First-principles data

formula  symmetry  functional  remark  result
orthorhombic Cs2CaTe2  Ibam  HSE06  -  calculated VBM–CBM gap 3.06 eV
monoclinic Ti4Mo2Al3  C2/m  r²SCAN  -  elastic shear modulus 63.1 GPa; tensile modulus 165 GPa; Poisson's ratio 0.30; theoretical density 5.36 g/cm^3; inverse volume compressibility 140 GPa; universal elastic anisotropy index 0.77
orthorhombic V4WRu  Cmmm  r²SCAN  -  3d-projected electron count per V site in the occupied bands 3.9; V 3d-band center vs. E_F (occupied states) -1.75 eV; 5d-projected electron count per W site in the occupied bands 5.2; W 5d-band center vs. E_F (occupied states) -2.32 eV; 4d-projected electron count per Ru site in the occupied bands 7.3; Ru 4d-band center vs. E_F (occupied states) -3.15 eV
NbMo2Si6  C222  r²SCAN  -  interband ε_2 averaged over 800–2500 nm 11
orthorhombic SrPt  Cmcm  r²SCAN  -  interband ε_2 at 0.5 eV 28; interband ε_2 at 0.75 eV 21; interband ε_2 at 1 eV 17; interband ε_2 at 1.25 eV 19; interband ε_2 at 1.5 eV 18; interband ε_2 at 2 eV 12
tetragonal ordered BaZn2Sn1.5Ge0.5  P-4m2  r²SCAN  -  interband ε_2 averaged over 800–2500 nm 16
rhombohedral KGeF6  R-3m  r²SCAN  -  magnetic polarization J 0.10 T; spin polarization at the Fermi level -100 %
orthorhombic ScTi5In6  Immm  r²SCAN  -  avg. Bader vol. (Sc) 12.6 Å³; avg. Bader vol. (Ti) 14.3 Å³; avg. Bader vol. (In) 25.5 Å³
triclinic CaAu6Ga3  P1  r²SCAN  -  E_form -0.32 eV/atom
rhombohedral Sc4MgPtCu2  R-3m  r²SCAN  -  shortest Sc–Pt bond length 2.71 Å; shortest Sc–Cu bond length 2.75 Å; shortest Sc–Mg bond length 2.95 Å
tetragonal V4Mn3Rh  P4/mmm  r²SCAN  -  interband ε_2 at 0.5 eV 73; interband ε_2 at 0.75 eV 58; interband ε_2 at 1 eV 31; interband ε_2 at 1.25 eV 24; interband ε_2 at 1.5 eV 27; interband ε_2 at 2 eV 20
orthorhombic RbLuZnSe3  Cmcm  r²SCAN+rVV10  -  Lu quadrupolar coupling magnitude 754 MHz; highest pure quadrupole resonance frequency of lutetium 161 MHz; main component V_zz of the EFG tensor at Zn -3.57 ×10²¹ V/m²; η_Q(Zn) 0.33; Zn quadrupolar coupling magnitude 10.5 MHz; highest pure quadrupole resonance frequency of zinc 3.10 MHz
orthorhombic ScGeTe4  Cmc21  r²SCAN+rVV10  -  average Bader charge of Sc 1.62 e; average Bader charge of Ge 0.24 e; average Bader charge of Te -0.46 e
monoclinic Tl2ZrS3  P21/m  r²SCAN+rVV10  -  main component V_zz of the EFG tensor at Zr -1.49 ×10²¹ V/m²; η_Q(Zr) 0.95; Zr quadrupolar coupling magnitude 6.33 MHz; highest pure quadrupole resonance frequency of zirconium 1.69 MHz
orthorhombic V3Ru2Pt3  Immm  r²SCAN  metallic, and in good metals electrons carry most of the heat  K/G 2.02; longitudinal sound velocity 5.31 km/s; speed of sound (transverse waves) 2.90 km/s; average elastic wave velocity v_m 3.23 km/s; Debye temperature θ_D 398 K; lower limit of lattice thermal conductivity 1.1 W/m-K
Ca3IrAl3Ge2  P-62m  r²SCAN  -  interband ε_2 averaged over 800–2500 nm 14
cubic Ti6PdGe  Pm-3  r²SCAN  -  net magnetic moment μ 0.07 μB/atom
orthorhombic K3Zn(NO3)Cl4  Pnma  r²SCAN  -  non-SOC r2SCAN band gap 3.99 eV
BaNd2NiO5  Immm  r²SCAN+U  -  largest sphere-integrated spin magnetic moment (4f moments omitted) 1.62 μ_B
tetragonal RhGeO4  I41md  r²SCAN  -  perceptual lightness L* 53; a* -3; yellowness (b*) 0.00; chroma (C*_ab) 3
tetragonal YPO4  -  r²SCAN  -  avg. Bader vol. (Y) 11.8 Å³; avg. Bader vol. (P) 2.7 Å³; avg. Bader vol. (O) 14.3 Å³
GdIn  P4/mmm  r²SCAN  -  shortest Gd–In bond length 3.33 Å
ScNi2Zn  I4/mmm  r²SCAN  -  shortest Ni–Zn bond length 2.59 Å; shortest Sc–Ni bond length 2.59 Å
orthorhombic RuPtP  Pnma  r²SCAN  -  bulk modulus 237 GPa